Calculated properties

[r²SCAN] chalcopyrite magnesium silicon arsenide: formation energy = -0.4 eV/atom
[r2SCAN+D3(BJ)] In2TeSe in R3m, No. 160, two-dimensional crystal, 1L (remark: doubtful: it includes the strain energy of another functional's geometry): formation energy = -0.5 eV/atom
[TPSS] SnSb2Te4 in R-3m, No. 166 (remark: doubtful: it includes the strain energy of another functional's geometry): formation energy = -0.2 eV/atom [measured: formation enthalpy -0.2079 eV/atom (298 K, EMF)]
[PET-OMAD-S (machine-learned potential)] sodium tetrathiostannate in P-421c, No. 114: formation energy = -1.0 eV/atom
[GGA-PBE] Ta2Nb2AsP3 in Cm, No. 8: formation energy = -0.9 eV/atom
[MACE-MPA-0 (machine-learned potential)] HfZrSi2O8 in Pm, No. 6: formation energy = -3.1 eV/atom
[SevenNet-l3i5 (machine-learned potential)] Ba2CaTa3O9 in P-3m1, No. 164: formation energy = -2.8 eV/atom
[PET-MAD-S 1.6 (machine-learned potential)] KRbAgAlF6 in F-43m, No. 216: formation energy = -3.1 eV/atom
[PET-OMAD-S (machine-learned potential)] α-germanium telluride in R3m, No. 160: formation energy = -0.1 eV/atom [measured: formation enthalpy -32.64 kJ/mol (298 K)]
[GGA-PBEsol] Ni2BiAsP2 in P21, No. 4: formation energy = -0.2 eV/atom
[SevenNet-l3i5 (machine-learned potential)] Cd4SO3 in P-43m, No. 215: formation energy = -0.9 eV/atom
[PET-OMAD-S+D3(BJ) (machine-learned potential)] Bi2As2SeTe5 in P2/m, No. 10: formation energy = -0.1 eV/atom
[GGA-PBEsol] Hf2ZrSnO8 in Immm, No. 71: formation energy = -3.1 eV/atom
[PET-OMat-S (machine-learned potential)] In3Al2AsSb4 in R3m: formation energy = -0.1 eV/atom
[GGA-PBEsol] ZrNb3C4 in R-3m: formation energy = -0.7 eV/atom
[SevenNet-l3i5 (machine-learned potential)] VMoN2 in P-3m1: formation energy = -0.8 eV/atom